DFT results

Within RPBE, Al substituting for Si at the (103)[010] symmetric tilt grain boundary in C11b WSi2 (one solute atom per 1.00 nm²) (remark: not checked against measurements) is found to have a solute binding energy at the most stable site relative to a substitutional site in bulk WSi2, negative if bound of -0.30 eV.